First-principles data

r²SCAN run on amorphous In-Zn oxide (In:Zn = 5:1), O atom (bonded to 4 In; to 3 In without the defect; 2.53 Å from the defect) at an O vacancy holding one H (charge +1; as H on metal; the missing O was bonded to 4 In; nearest metals In at 2.2 Å, In at 2.3 Å, In at 2.5 Å, In at 2.7 Å and Zn at 2.9 Å) (remark: such values missed their lab check; a learned potential made the glass) finished: quadrupole coupling C_Q of ¹⁷O = 3.07 MHz, field-gradient asymmetry η = 0.46
r²SCAN run on amorphous InGaZnO4 generated with a cooling rate of 3 K/ps, O atom (bonded to 2 In and 2 Zn; 3.13 Å from the defect) at an O vacancy holding one H (charge +1; as H on metal; the missing O was bonded to 2 In, 1 Ga and 1 Zn; nearest metals Ga at 1.6 Å, Zn at 2.0 Å, In at 2.2 Å, In at 2.6 Å and Zn at 3.3 Å) (remark: such values missed their lab check; a learned potential made the glass) finished: quadrupole coupling C_Q of ¹⁷O = -1.49 MHz, field-gradient asymmetry η = 0.33
r²SCAN run on amorphous In-Ga-Zn oxide (In:Ga:Zn = 4:2:3), O atom (bonded to 1 In, 2 Ga and 1 Zn; 3.42 Å from the defect) at an O vacancy holding one H (charge +1; as H on metal; the missing O was bonded to 2 In and 1 Ga; nearest metals Ga at 1.6 Å, In at 2.1 Å, In at 2.9 Å, In at 3.1 Å and Ga at 3.2 Å) (remark: such values missed their lab check; a learned potential made the glass) finished: quadrupole coupling C_Q of ¹⁷O = 1.85 MHz, field-gradient asymmetry η = 0.80
HSE06 on r²SCAN geometries run on amorphous In-Ga-Zn-O (In:Ga:Zn = 3:1:2), O atom (bonded to 4 In; 3.82 Å from the defect) at interstitial H (charge -1; as a hydroxyl; nearest metals In at 2.7 Å, In at 2.8 Å, In at 2.8 Å, Ga at 2.9 Å and Zn at 3.3 Å) (remark: such values missed their lab check; a learned potential made the glass; it may ionize in a larger cell; metals trap two of the electrons, and in HSE06 such forms are almost never as stable as charge +1) finished: quadrupole coupling C_Q of ¹⁷O = 2.21 MHz
LAK on r²SCAN geometries run on amorphous In-Ga-Zn-O (In:Ga:Zn = 2:1:2), O atom (bonded to 3 In; 3.98 Å from the defect) at an O vacancy (charge 0; the missing O was bonded to 3 In and 1 Ga; nearest metals Ga at 1.8 Å, In at 2.0 Å, In at 2.4 Å, In at 2.5 Å and Ga at 3.5 Å) (remark: such values missed their lab check; a learned potential made the glass) finished: quadrupole coupling C_Q of ¹⁷O = 5.75 MHz
HSE06 on r²SCAN geometries run on amorphous oxide of In and Zn in the atomic ratio 1:3, O atom (bonded to 4 In; 3.60 Å from the defect) at interstitial H (charge -1; as a hydroxyl; nearest metals Zn at 2.6 Å, In at 2.7 Å, In at 2.8 Å, Zn at 2.9 Å and Zn at 2.9 Å) (remark: such values missed their lab check; a learned potential made the glass; it may ionize in a larger cell; metals trap two of the electrons, and in HSE06 such forms are almost never as stable as charge +1; the sign means little, as η is near 1) finished: quadrupole coupling C_Q of ¹⁷O = -3.21 MHz
r²SCAN with semicore states run on amorphous In-Ga-Zn-O (In:Ga:Zn = 5:1:3), O atom (bonded to 1 In and 2 Ga at 1.84 to 2.16 Å), defect-free, quenched sample 1 (remark: such values missed their lab check; a learned potential made the glass) finished: quadrupole coupling C_Q of ¹⁷O = 5.38 MHz
r²SCAN with semicore states run on amorphous In-Ga-Zn-O (In:Ga:Zn = 10:1:1), O atom (bonded to 2 In and 1 Ga at 1.82 to 2.28 Å), defect-free, quenched sample 1 (remark: such values missed their lab check; a learned potential made the glass) finished: quadrupole coupling C_Q of ¹⁷O = -4.61 MHz